In-Ga-O in the amorphous phase (In:Ga at. ratio 1:1), Ga atom (neighbours O at 1.81, 1.85 and 1.86 Å; H at 1.58 Å; nearest metal Ga at 2.98 Å; 1.58 Å from the defect) at an O vacancy holding one H (charge -1; as H on metal; the missing O was bonded to 2 In and 1 Ga; nearest metals Ga at 1.7 Å, In at 2.3 Å, In at 2.4 Å, Ga at 3.1 Å and In at 3.2 Å); LAK ΔSCF on r²SCAN geometries (remark: not checked against measurements; a learned potential made the glass; metals trap two of the electrons, and in HSE06 such forms are almost never as stable as charge +1; without the cell's charged background, about 0.2 eV higher per unit of positive charge); ΔBE(Ga 2p) relative to the Ga mean in the defect-free film: 0.02 eV
beta-Ga2O3 (space group C2/m), atom: Ga with 4 O at 1.84 to 1.87 Å; r²SCAN ΔSCF (remark: such values missed their lab check); Ga 2p BE shift referenced to the mean over Ga sites in the pristine host: 0.04 eV
a-InGaZnO (In:Ga:Zn = 3:1:2), metal with a share of the trapped electrons at an O vacancy (charge 0); HSE06 ΔSCF on r²SCAN geometries (remark: not checked against measurements; a learned potential made the glass; some sites include a lasting rearrangement of the glass); Ga 2p binding energy minus its mean value in the defect-free film (averaged over 5 Ga sites): -0.32 eV; Ga 2p XPS binding-energy shift from the element's average in the defect-free film (lowest of 5 sites occupied by Ga): -0.63 eV; maximum ΔEB(Ga 2p) over 5 Ga-occupied sites, referenced to the mean for Ga in the defect-free film: -0.10 eV; 1σ scatter in ΔEB(Ga 2p) over 5 sites where the atom is Ga: 0.25 eV
a-InGaZnO (In:Ga:Zn = 2:1:1), metal with a share of the trapped electrons at an O vacancy holding one H (charge -1; with two electrons trapped on metals); HSE06 ΔSCF on r²SCAN geometries (remark: not checked against measurements; a learned potential made the glass; without the cell's charged background, about 0.2 eV higher per unit of positive charge; some sites may ionize in a larger cell; some sites aren't minima in HSE06; some sites include a lasting rearrangement of the glass; most sites are probably less stable than at charge +1); Ga 2p binding energy minus its mean value in the defect-free film (averaged over 7 Ga sites): -0.57 eV; Ga 2p XPS binding-energy shift from the element's average in the defect-free film (lowest of 7 sites occupied by Ga): -1.17 eV; maximum ΔEB(Ga 2p) over 7 Ga-occupied sites, referenced to the mean for Ga in the defect-free film: 0.03 eV
amorphous HfO2 on amorphous In3GaZn2O8, Ga atom (bonded to 4 O at 1.81 to 1.87 Å; 1.0 Å into the amorphous In3GaZn2O8 from the interface) in a stack; HSE06 ΔSCF (remark: atoms' shifts narrowly missed their lab check; one small model of the interface); Ga 2p core-electron binding energy shift (ΔCEBE), with the a-In3GaZn2O8 interior average set to zero: -0.04 eV
a-InGaZnO (In:Ga:Zn = 1:3:2), Ga atom (with a share of the trapped electrons; neighbours O at 1.89, 1.92 and 1.94 Å; nearest metal Zn at 2.38 Å; 3.25 Å from the defect) at interstitial H (charge -1; as a hydroxyl; nearest metals Zn at 2.4 Å, Zn at 2.5 Å, Ga at 2.5 Å, Zn at 2.8 Å and In at 3.1 Å); LAK ΔSCF on r²SCAN geometries (remark: not checked against measurements; a learned potential made the glass; metals trap two of the electrons, and in HSE06 such forms are almost never as stable as charge +1; includes a lasting rearrangement of the glass; without the cell's charged background, about 0.2 eV higher per unit of positive charge); ΔBE(Ga 2p) relative to the Ga mean in the defect-free film: -0.85 eV
low-density amorphous structure of InGaZnO4 at 4.75 grams per cubic centimetre, Ga atom (neighbours O at 1.83, 1.86, 1.89 and 1.91 Å; nearest metal In at 3.10 Å; 3.9 Å from the defect) at an O vacancy (charge +2; the missing O was bonded to 2 In and 1 Ga; nearest metals Ga at 2.0 Å, In at 2.4 Å, Zn at 2.8 Å, Ga at 2.8 Å and In at 2.8 Å); HSE06 ΔSCF on r²SCAN geometries (remark: not checked against measurements; a learned potential made the glass; includes a lasting rearrangement of the glass; without the cell's charged background, about 0.2 eV higher per unit of positive charge); ΔBE(Ga 2p) relative to the Ga mean in the defect-free film: 0.22 eV
a-InGaZnO (In:Ga:Zn = 1:3:6), Ga atom (neighbours O at 1.85, 1.88 and 1.96 Å; H at 1.55 Å; nearest metal Zn at 2.75 Å; 1.55 Å from the defect) at an O vacancy holding two H (charge 0; as two H on metals; the missing O was bonded to 1 Ga and 3 Zn; nearest metals Zn at 2.0 Å, Zn at 2.1 Å, Ga at 2.6 Å, Zn at 2.8 Å and Zn at 3.3 Å); LAK ΔSCF on r²SCAN geometries (remark: not checked against measurements; a learned potential made the glass); ΔBE(Ga 2p) relative to the Ga mean in the defect-free film: 0.55 eV